Be (P6₃/mmc), stretched along [21̄1̄0], otherwise unconstrained | GGA-PBEsol | σ_true (tension, ε = 1%) 2.99 GPa | σ_true (tension, ε = 2.5%) 6.97 GPa | σ_true (tension, ε = 5%) 12.5 GPa | σ_true (tension, ε = 7.5%) 16.6 GPa | σ_true (tension, ε = 10%) 19.6 GPa | σ_true (tension, ε = 12.5%) 21.1 GPa
GaP:Ge (F-43m, N_Ge = 3.9×10²⁰ cm⁻³, 1.56% of P sites), periodically repeated neutral dopants, lattice constants fixed at the undoped r2SCAN values, no SOC | r²SCAN (remark: not checked against measurements) | computed host bandgap before doping 1.851 eV